compound	symmetry	theory	result
RbAu	Fm-3m	DFT-HSE06	calculated band gap 2.65 eV
VAsO4F	P2_12_12_1	r2SCAN+U+rVV10	magnetic moment 0.14 μB per atom